Simulation summary

WTaS2Se2 [P-6m2] by LDA → atomic volume 19 A^3/atom
HfS [I41md] by r2SCAN+rVV10 → atomic volume 17 A^3/atom